{"formula": "the reaction Ti(CH3)I3* + H* → TiI3* + CH4* on Al-terminated γ-TiAl(110)", "xc": "harmonic transition-state theory on RPBE//rev-vdW-DF2", "log10 of the forward rate constant in s⁻¹ (200 °C, per site at unit coverages)": -2.6, "log10 of the forward rate constant in s⁻¹ (300 °C, per site at unit coverages)": 0.2, "log10 of the forward rate constant in s⁻¹ (400 °C, per site at unit coverages)": 2.2, "log10 of the backward rate constant in s⁻¹ (300 °C, per site at unit coverages)": -6.1}
{"formula": "decomposition of chemisorbed or physisorbed CH₃N(CH₃)CH₂C(CH₃)O to surface-bound CH₃CCH₂N(CH₃)CH₃ and O on Al/Ni-terminated NiAl(110)", "xc": "harmonic transition-state theory on optB88-vdW//rev-vdW-DF2", "remark": "the same calculation in rev-vdW-DF2 missed its lab check on barriers", "log10 of the forward rate constant in s⁻¹ (200 °C)": 8.2, "log10 of the forward rate constant in s⁻¹ (300 °C)": 9.1, "log10 of the forward rate constant in s⁻¹ (400 °C)": 9.8, "log10 of the backward rate constant in s⁻¹ (300 °C, per site at unit coverages)": 6.3, "log10 of the reaction probability per collision from the gas (300 °C)": 0.0}
{"formula": "decomposition of chemisorbed or physisorbed SiFI₃ to surface-bound SiFI₂ and I on Ni/Si-terminated NiSi(111)", "xc": "harmonic transition-state theory on r2SCAN+rVV10//rev-vdW-DF2", "remark": "the same calculation in rev-vdW-DF2 missed its lab check on barriers", "log10 of the forward rate constant in s⁻¹ (200 °C)": 10.4, "log10 of the forward rate constant in s⁻¹ (300 °C)": 10.9, "log10 of the forward rate constant in s⁻¹ (400 °C)": 11.2, "log10 of the backward rate constant in s⁻¹ (300 °C, per site at unit coverages)": -6.4, "log10 of the reaction probability per collision from the gas (300 °C)": -0.4}
{"formula": "CH₂* dissociation to CH* + H* on I/Ir(111) with 5.8 I atoms/nm²", "case": "1.03 nm² cell", "xc": "harmonic transition-state theory on RPBE//rev-vdW-DF2", "remark": "an adsorbed state may be short-lived; the saddle is mainly another motion than the bond's breaking", "log10 of the forward rate constant in s⁻¹ (200 °C)": 12.0, "log10 of the forward rate constant in s⁻¹ (300 °C)": 12.2, "log10 of the forward rate constant in s⁻¹ (400 °C)": 12.3}